Calculated properties

When Al0.75Sc0.25N, layered hexagonal, buckling suppressed by constraint, cation-site dopants Ca (4.17%) and Si (4.17%) (stress-free, one quasi-random Al32Sc12Si2Ca2N48 cell) is calculated with r2SCAN+rVV10 (remark: not checked against measurements), the energy relative to the wurtzite phase is 133.2 meV per formula unit. We ran HSE06 on r2SCAN+rVV10 geometries on rocksalt Al0.75Sc0.25N co-doped with 4.17% Si on the cation sublattice and 4.17% C on the anion sublattice (stress-free, one quasi-random Al34Sc12Si2C2N46 cell) (remark: the same calculation in r2SCAN+rVV10 missed its lab check) and found that its energy relative to the wurtzite phase is 210.2 meV per formula unit. When cubic rocksalt (B1) GaN with lithium and silicon substituting 8.33% and 16.7% of the cations, respectively (stress-free, one quasi-random Ga36Si8Li4N48 cell) is calculated with r2SCAN+rVV10 (remark: this method missed its lab check), the energy relative to the wurtzite phase is 761.5 meV per formula unit. When Ca-Ti codoped zincblende Al0.67Sc0.33N with 8.33% and 8.33% of the cations replaced, respectively (stress-free, one quasi-random Al24Sc16Ti4Ca4N48 cell) is calculated with r2SCAN+rVV10 (remark: not checked against measurements), the energy relative to the wurtzite phase is 125.2 meV per formula unit. When planar-constrained layered-hexagonal ZnO:S (S on 4.17% of anion sites) (stress-free, Zn48O46S2 cell) is calculated with LDA (remark: not checked against measurements), the energy relative to the wurtzite phase is 145.0 meV per formula unit. We ran r²SCAN on zinc blende ZnS doped with 8.33% Mg on the cation sites (stress-free, one quasi-random Zn44Mg4S48 cell) (remark: not checked against measurements) and found that its energy relative to the wurtzite phase is -3.8 meV per formula unit. When cubic rocksalt (B1) GaN with beryllium and hafnium substituting 12.5% and 12.5% of the cations, respectively (stress-free, one quasi-random Ga36Be6Hf6N48 cell) is calculated with r²SCAN (remark: the same calculation in r2SCAN+rVV10 missed its lab check), the energy relative to the wurtzite phase is 660.5 meV per formula unit. When cubic rocksalt (B1) AlN with gallium and gadolinium substituting 16.7% and 16.7% of the cations, respectively (stress-free, one quasi-random Al32Ga8Gd8N48 cell) is calculated with r2SCAN+rVV10 (remark: this method missed its lab check), the energy relative to the wurtzite phase is 450.1 meV per formula unit. When Mg-Hf codoped zincblende AlN with 12.5% and 12.5% of the cations replaced, respectively (stress-free, one quasi-random Al36Mg6Hf6N48 cell) is calculated with GGA-PBEsol (remark: not checked against measurements), the energy relative to the wurtzite phase is 34.1 meV per formula unit. We ran r²SCAN on zinc blende Al0.67Sc0.33N with Mg on 2.08% of the cation sites and Si on 2.08% of the cation sites (stress-free, one quasi-random Al30Sc16SiMgN48 cell) (remark: not checked against measurements) and found that its energy relative to the wurtzite phase is 102.0 meV per formula unit. When cubic rocksalt (B1) GaN with magnesium and germanium substituting 25% and 25% of the cations, respectively (stress-free, one quasi-random Ga24Mg12Ge12N48 cell) is calculated with GGA-PBEsol (remark: the same calculation in r2SCAN+rVV10 missed its lab check), the energy relative to the wurtzite phase is 510.8 meV per formula unit. When GaN, layered hexagonal, buckling suppressed by constraint, cation-site dopants Zn (25%) and Sn (25%) (stress-free, one quasi-random Ga24Zn12Sn12N48 cell) is calculated with HSE06 on r2SCAN+rVV10 geometries (remark: not checked against measurements), the energy relative to the wurtzite phase is 354.5 meV per formula unit. When cubic rocksalt (B1) Al0.75Sc0.25N with magnesium and silicon substituting 4.17% and 4.17% of the cations, respectively (stress-free, one quasi-random Al32Sc12Si2Mg2N48 cell) is calculated with r2SCAN+rVV10 (remark: this method missed its lab check), the energy relative to the wurtzite phase is 172.0 meV per formula unit. We ran GGA-PBEsol on layered hexagonal (held flat) AlN with Mg on 6.25% of the cation sites and compensating vacancies on 2.08% of the N sites (stress-free, one quasi-random Al45Mg3N47 cell) (remark: not checked against measurements) and found that its energy relative to the wurtzite phase is 126.6 meV per formula unit. We ran HSE06 on r2SCAN+rVV10 geometries on AlN, layered hexagonal, buckling suppressed by constraint, cation-site dopants Be (8.33%) and Si (8.33%) (stress-free, one quasi-random Al40Be4Si4N48 cell) (remark: not checked against measurements) and found that its energy relative to the wurtzite phase is 238.2 meV per formula unit. We ran r2SCAN+rVV10 on layered hexagonal (held flat) AlN with Ca on 25% of the cation sites and Ge on 25% of the cation sites (stress-free, one quasi-random Al24Ca12Ge12N48 cell) (remark: not checked against measurements) and found that its energy relative to the wurtzite phase is 297.2 meV per formula unit.